DFT results

HSE06 predicts that Cd substituting for Ni in Ni3Sn (P63/mmc) (1 in 18) has a density of states within about 0.4 eV of the Fermi level of 0.378 states/eV per atom.
r2SCAN+rVV10 gives an In-on-Ta substitution (In$_{\mathrm{Ta}}$) (site 1 of 2) in Ta$_{2}$CrSe$_{4}$Te$_{2}$ (#156) (1-in-8 replacement) (remark: doubtful: the cells may be in different spin or electronic states, so their differences needn't come from the stated change) a density of states within about 0.4 eV of the Fermi level of 0.413 states/eV per atom, a spin polarisation near the Fermi level of 14.42 % and a net spin moment of the cell of 6.663 μB.
r2SCAN gives Ti$_{4}$In$_{5}$AgAl$_{6}$ (#69) a density of states within about 0.4 eV of the Fermi level of 0.481 states/eV per atom and an energy of mixing from Ti2Ag3Al3 and Ti2In3Al3 in the Pmmm structure of -51.7 meV/atom.
r2SCAN predicts that Ta2VFe3 (R-3m) (remark: doubtful) has a density of states within about 0.4 eV of the Fermi level of 0.813 states/eV per atom, a spin polarisation near the Fermi level of 16.41 % and a largest spin moment on one atom of 2.310 μB.